{"compound": "monoclinic Hf5N5Sc", "space_group": "C2/m", "method": "DFT-r2SCAN", "absorptive part of the interband relative permittivity at 3 eV": 8.3, "absorptive part of the interband relative permittivity at 5 eV": 5.3}
{"compound": "Sr2Pt2In", "space_group": "C2/c", "method": "DFT-r2SCAN", "absorptive part of the interband relative permittivity at 3 eV": 7.4, "absorptive part of the interband relative permittivity at 5 eV": 5.5}
{"compound": "cubic MgRhSm4", "space_group": "F-43m", "method": "DFT-r2SCAN", "absorptive part of the interband relative permittivity at 3 eV": 12, "absorptive part of the interband relative permittivity at 5 eV": 4.1}
{"compound": "tetragonal Ba2Pd", "space_group": "I4_1/amd", "method": "DFT-r2SCAN", "absorptive part of the interband relative permittivity at 3 eV": 6.5, "absorptive part of the interband relative permittivity at 5 eV": 2.2}
{"compound": "cubic Ca2CrH6", "space_group": "Fm-3m", "method": "DFT-r2SCAN", "absorptive part of the interband relative permittivity at 0.5 eV": 1.1, "absorptive part of the interband relative permittivity at 0.75 eV": 1.0, "absorptive part of the interband relative permittivity at 1 eV": 0.35, "absorptive part of the interband relative permittivity at 1.25 eV": 0.10, "absorptive part of the interband relative permittivity at 1.5 eV": 0.03, "absorptive part of the interband relative permittivity at 2 eV": 0.54}
{"compound": "V2CrPd", "space_group": "P4/mmm", "method": "DFT-r2SCAN", "absorptive part of the interband relative permittivity at 3 eV": 21, "absorptive part of the interband relative permittivity at 5 eV": 11}
{"compound": "cubic AcEuPd4", "space_group": "F-43m", "method": "DFT-r2SCAN", "absorptive part of the interband relative permittivity at 0.5 eV": 32, "absorptive part of the interband relative permittivity at 0.75 eV": 23, "absorptive part of the interband relative permittivity at 1 eV": 25, "absorptive part of the interband relative permittivity at 1.25 eV": 31, "absorptive part of the interband relative permittivity at 1.5 eV": 32, "absorptive part of the interband relative permittivity at 2 eV": 23}
{"compound": "hexagonal Ca2YZn6", "space_group": "P6/mmm", "method": "DFT-r2SCAN", "absorptive part of the interband relative permittivity at 3 eV": 3.7, "absorptive part of the interband relative permittivity at 5 eV": 6.7}
{"compound": "Ti4AlC3", "space_group": "P63/mmc", "method": "DFT-r2SCAN", "absorptive part of the interband relative permittivity at 3 eV": 17, "absorptive part of the interband relative permittivity at 5 eV": 12}
{"compound": "cubic NiTiZn2", "space_group": "F-43m", "method": "DFT-r2SCAN", "absorptive part of the interband relative permittivity at 3 eV": 13, "absorptive part of the interband relative permittivity at 5 eV": 9.3}
{"compound": "Sc2ReB6", "space_group": "Pbam", "method": "DFT-r2SCAN", "absorptive part of the interband relative permittivity at 3 eV": 15, "absorptive part of the interband relative permittivity at 5 eV": 9.2}
{"compound": "monoclinic GaSn2Y2", "space_group": "C2/m", "method": "DFT-r2SCAN", "absorptive part of the interband relative permittivity at 3 eV": 19, "absorptive part of the interband relative permittivity at 5 eV": 8.5}
{"compound": "orthorhombic Ni5PtTi2", "space_group": "Pbam", "method": "DFT-r2SCAN", "absorptive part of the interband relative permittivity at 3 eV": 26, "absorptive part of the interband relative permittivity at 5 eV": 5.7}
{"compound": "monoclinic La3PdZn", "space_group": "C2/m", "method": "DFT-r2SCAN", "absorptive part of the interband relative permittivity at 0.5 eV": 78, "absorptive part of the interband relative permittivity at 0.75 eV": 55, "absorptive part of the interband relative permittivity at 1 eV": 42, "absorptive part of the interband relative permittivity at 1.25 eV": 37, "absorptive part of the interband relative permittivity at 1.5 eV": 32, "absorptive part of the interband relative permittivity at 2 eV": 23}
{"compound": "tetragonal FeGeRh4Zn2", "space_group": "P4/mmm", "method": "DFT-r2SCAN", "absorptive part of the interband relative permittivity at 3 eV": 17, "absorptive part of the interband relative permittivity at 5 eV": 7.1}
{"compound": "tetragonal Ga2Rh4ScY", "space_group": "P4/mmm", "method": "DFT-r2SCAN", "absorptive part of the interband relative permittivity at 0.5 eV": 57, "absorptive part of the interband relative permittivity at 0.75 eV": 50, "absorptive part of the interband relative permittivity at 1 eV": 40, "absorptive part of the interband relative permittivity at 1.25 eV": 34, "absorptive part of the interband relative permittivity at 1.5 eV": 28, "absorptive part of the interband relative permittivity at 2 eV": 15}
{"compound": "La8Zn2Ga", "space_group": "C2/m", "method": "DFT-r2SCAN", "absorptive part of the interband relative permittivity at 0.5 eV": 86, "absorptive part of the interband relative permittivity at 0.75 eV": 68, "absorptive part of the interband relative permittivity at 1 eV": 55, "absorptive part of the interband relative permittivity at 1.25 eV": 45, "absorptive part of the interband relative permittivity at 1.5 eV": 36, "absorptive part of the interband relative permittivity at 2 eV": 24}
{"compound": "orthorhombic Si5Y3", "space_group": "Fdd2", "method": "DFT-r2SCAN", "absorptive part of the interband relative permittivity at 3 eV": 15, "absorptive part of the interband relative permittivity at 5 eV": 10}
{"compound": "SrRhPdSn2", "space_group": "P4/nmm", "method": "DFT-r2SCAN", "absorptive part of the interband relative permittivity at 0.5 eV": 25, "absorptive part of the interband relative permittivity at 0.75 eV": 46, "absorptive part of the interband relative permittivity at 1 eV": 38, "absorptive part of the interband relative permittivity at 1.25 eV": 34, "absorptive part of the interband relative permittivity at 1.5 eV": 24, "absorptive part of the interband relative permittivity at 2 eV": 14}
{"compound": "monoclinic Ca3In4Mg7", "space_group": "C2/m", "method": "DFT-r2SCAN", "absorptive part of the interband relative permittivity at 0.5 eV": 73, "absorptive part of the interband relative permittivity at 0.75 eV": 53, "absorptive part of the interband relative permittivity at 1 eV": 43, "absorptive part of the interband relative permittivity at 1.25 eV": 35, "absorptive part of the interband relative permittivity at 1.5 eV": 28, "absorptive part of the interband relative permittivity at 2 eV": 20}
{"compound": "Ba2SrPd4Sb3", "space_group": "P-4m2", "method": "r²SCAN+rVV10", "absorptive part of the interband relative permittivity at 3 eV": 10, "absorptive part of the interband relative permittivity at 5 eV": 6.9}
{"compound": "tetragonal Au5InSc4", "space_group": "P4/mmm", "method": "DFT-r2SCAN", "absorptive part of the interband relative permittivity at 0.5 eV": 74, "absorptive part of the interband relative permittivity at 0.75 eV": 40, "absorptive part of the interband relative permittivity at 1 eV": 33, "absorptive part of the interband relative permittivity at 1.25 eV": 24, "absorptive part of the interband relative permittivity at 1.5 eV": 18, "absorptive part of the interband relative permittivity at 2 eV": 12}
{"compound": "tetragonal EuSrTl2", "space_group": "P4/mmm", "method": "DFT-r2SCAN", "absorptive part of the interband relative permittivity at 0.5 eV": 66, "absorptive part of the interband relative permittivity at 0.75 eV": 39, "absorptive part of the interband relative permittivity at 1 eV": 25, "absorptive part of the interband relative permittivity at 1.25 eV": 20, "absorptive part of the interband relative permittivity at 1.5 eV": 18, "absorptive part of the interband relative permittivity at 2 eV": 13}
{"compound": "Ag3Au12In", "space_group": "P-6m2", "method": "DFT-r2SCAN", "absorptive part of the interband relative permittivity at 3 eV": 6.5, "absorptive part of the interband relative permittivity at 5 eV": 4.2}